First-principles data

Formula, Symmetry, Functional, Bulk modulus [GPa]
O5Pb2Ti2, #123, HSE12s, 107